First-principles data

Formula & Symmetry & System & Functional & Maximum host-atom displacement Δr$_{max}$ [Å] \\
\hline
W2V2S5Se3 & P3m1 & neutral F interstitial, 36-atom cell & r2SCAN+D3(BJ) & 0.589 \\
monoclinic Ca$_3$Ag$_2$Al$_9$ & #12 & neutral native calcium interstitial, supercell size: 28 atoms & DFT (r2SCAN) & 2.936 \\
Y8SbAs3Te4 & R-3m & neutral Y interstitial, 32-atom cell & DFT (r2SCAN) & 0.513 \\
trigonal TiMo$_3$C$_2$N$_2$ & #156 & neutral hydrogen at an interstitial site, supercell size: 32 atoms & DFT (r2SCAN) & 0.089 \\
tetragonal Sc$_4$CSb$_2$ & #139 & neutral missing scandium atom (14-fold site), supercell size: 35 atoms & DFT (r2SCAN) & 0.163 \\
rhombohedral Y$_2$VIr$_3$ & #166 & neutral iridium-on-vanadium antisite defect, supercell size: 24 atoms & DFT (r2SCAN) & 0.115 \\
tetragonal ScTi$_2$Al$_4$ & #139 & neutral native scandium interstitial, supercell size: 28 atoms & DFT (r2SCAN) & 1.138 \\
monoclinic SrPtIn$_4$ & #11 & neutral oxygen at an interstitial site, supercell size: 24 atoms & DFT-PBEsol & 0.354 \\